{"compound": "YCdAsO", "space_group": "P4/nmm", "system": "on the lattice of YZnAsO", "method": "PBEsol", "average nearest-neighbor distance [Å]": 2.463, "Cd-site bond length averaged over the 8 nearest neighbours [Å]": 2.733}
{"compound": "NiCoGe", "space_group": "I4mm", "method": "PBEsol", "mean Fermi velocity ⟨v_F⟩ [10⁵ m/s]": 2.574, "spin polarisation near the Fermi level [%]": -14.21, "MAE (positive for easy axis) [meV per atom]": -0.018, "uniaxial magnetocrystalline anisotropy constant K_u (positive for easy axis) [MJ/m³]": -0.257, "element-resolved orbital moment for the most magnetic element [Bohr magnetons]": 0.008}
{"compound": "tetragonal Al5Cu3NiRu", "space_group": "P4mm, No. 99", "method": "r²SCAN", "remark": "doubtful", "G_VRH [GPa]": 86.24, "E_VRH [GPa]": 218.7, "c11 [GPa]": 232.4, "c33 [GPa]": 227.6, "Poisson's ratio (Hill)": 0.268, "polycrystalline longitudinal sound velocity [km/s]": 6.570}
{"compound": "monoclinic Pt2TiSe6", "space_group": "C2/m, No. 12", "method": "r2SCAN+rVV10", "directionally averaged hole effective mass (harmonic mean) [mₑ]": 0.554}
{"compound": "monoclinic ScCd2CuTe4", "space_group": "C2, No. 5", "method": "r²SCAN", "energy relative to the I-42m ordering [meV per atom]": -2.047}
{"compound": "MgAg2SiTe4", "space_group": "I-42m", "system": "-1% uniaxial strain along [110]", "method": "HSE06", "average electron effective mass [mₑ]": 0.16}
{"compound": "CaZrNb2O8", "space_group": "I-4m2", "system": "+3% shear strain between [110] and [001]", "method": "PBEsol", "median photon energy of the optical transitions [eV]": 7.430, "strain energy E_s [meV per atom]": 0.961, "shear stress τ [GPa]": 0.756}
{"compound": "monoclinic AlInCu2O4", "space_group": "P2/m, No. 10", "system": "under 1.5 GPa", "method": "PBEsol", "remark": "doubtful", "mean high-frequency relative permittivity": 5.508, "directionally averaged long-wavelength refractive index": 2.347}
{"compound": "tetragonal AlAuGeSe4", "space_group": "I-4, No. 82", "method": "MACE-MPA-0 (machine-learned potential)", "G_VRH [GPa]": 15.33, "E_VRH [GPa]": 40.01, "c11 [GPa]": 47.46, "c12 [GPa]": 24.17, "c13 [GPa]": 29.28, "c33 [GPa]": 48.05}
{"compound": "rhombohedral Bi2SbGaS6", "space_group": "R3m, No. 160", "method": "LDA", "mean atomic volume [Å³ per atom]": 22}
{"compound": "Sr3Ca5Ni2S12", "space_group": "R32", "system": "-2.4% biaxial strain in the (11-20) plane, other dimensions held", "method": "HSE06", "calculated E_g (direct) [eV]": 0.954}
{"compound": "orthorhombic ZrHfLa4O10", "space_group": "Amm2, No. 38", "method": "MACE-MPA-0 (machine-learned potential)", "E_f [eV per atom]": -3.6}